{"compound": "trigonal CoCrTeO6", "space_group": "P-31c", "method": "r2SCAN+U", "electrons per atom (filled shells, Co 3d)": 7.1, "band centre from the Fermi level (filled shells, Co 3d) [eV]": -2.78, "electrons per atom (filled shells, Cr 3d)": 3.9, "band centre from the Fermi level (filled shells, Cr 3d) [eV]": -2.93, "electrons per atom (filled shells, Te 5s)": 0.7, "band centre from the Fermi level (filled shells, Te 5s) [eV]": -10.12}
{"compound": "Pd2Pt2SeS3", "space_group": "P-4m2", "method": "r²SCAN", "electrons per atom (filled shells, S 3p)": 4.4, "band centre from the Fermi level (filled shells, S 3p) [eV]": -4.33}